Calculated properties

Formula & System & Method & Remark & Result \\
\hline
extra Mg atom in H-free amorphous silicon oxycarbide with 9% C & charge q = 0, average of all cells & PBEsol on r2SCAN geometries & not checked against measurements; the glass is a bond-switching model; a lower path may be missing; charge or spin leaves the guest in some cells & Em (10 Å, from lowest-energy site) 2.72 eV \\
β-Si₃N₄(0001) surface with 6.0 NH₂/nm² and 6.0 NH/nm² & reaction Si-N-H* + Si2Cl6 → Si-N-Si(SiCl3)Cl2* + HCl (next cycle's ligand exchange; following N-H* + SiCl4 → N-SiCl3* + HCl and then N-SiCl3* + NH3 → N-SiCl2(NH2)* + HCl and then N-SiCl2(NH2)* + NH3 → N-SiCl(NH2)2* + HCl and then N-SiCl(NH2)2* + NH3 → N-Si(NH2)3* + HCl; the grafted Si is bonded to one NH of the surface; SiCl3 = trichlorosilyl), simulation cell of area 1.50 nm² & HSE06-D3(BJ)//r2SCAN+rVV10 & r2SCAN+rVV10 missed its lab check on barriers & transition-state energy above the adsorbed reactants 0.39 eV; barrier height measured from the separated reactants -0.77 eV; reverse activation energy relative to the adsorbed products 0.12 eV; effective activation barrier E_eff (maximum height of any state above any preceding state, desorption included) 0.68 eV \\
amorphous GaZnO_x (Ga/Zn = 1/2) & O atom (bonded to 2 Ga and 1 Zn at 1.87 to 1.90 Å), defect-free, melt-quenched sample 5 & LAK on r2SCAN geometries & such values missed their lab check; a learned potential made the glass & ¹⁷O C_Q 4.31 MHz \\
aqueous conversion of [Cu(C2H3O2)3(H2O)2]⁻ (square pyramidal, doublet, ligand bound by 3 carboxyl O) to [Cu(C2H3O2)3(H2O)]⁻ (square planar, doublet, ligand bound by 3 carboxyl O) & balanced by liquid water; ligand, in any protonation state: acetate & ωB97M-V/SMD//B3LYP-D4 with 12 explicit outer waters and a learned potential's vibrations & not checked against measurements; unsure by about 10 kJ/mol & standard Gibbs free energy change at 25 °C 11.0 kJ/mol \\